Computed values

r2SCAN predicts that the neutral Pd vacancy in cubic InPd3 (Pm-3m) (Pd-rich regime) has a formation energy E_f of 1.15 eV.